cubic Cs<sub>2</sub>GeCl<sub>6</sub>(1 1 1) slab [#225], 11.4 Å film by DFT-LDA => surface energy 0.13 J/m2